optB88-vdW gives Co2Cu2Al [Imm2] (-1.5% uniaxial strain along [100]) a net magnetic moment μ of 0.47 Bohr magnetons per atom.
PBE predicts that monoclinic MnFe2CoB2 [Cm, No. 8] (under biaxial strain of -1.6% in the (001) plane) has a net magnetic moment μ of 0.85 Bohr magnetons per atom.